DFT results

formula  space group  system  method  result
NbSi2  P6222  migration of the In interstitial  r2SCAN meta-GGA  m_In, lowest-energy state 0 μ_B; defect-induced volume change upon relaxation, lowest-energy state 26.7 Å^3; minimum In-Si distance in the ground state 2.66 Å; minimum In-Nb distance in the ground state 2.73 Å
Ti2AlC  P63/mmc  In migration by the interstitial mechanism  r2SCAN meta-GGA  local magnetic moment on In in the transition state 0 μ_B; transition-state relaxation volume 18.5 Å^3; nearest indium-aluminum distance at the transition state 2.47 Å; nearest indium-titanium distance at the transition state 2.80 Å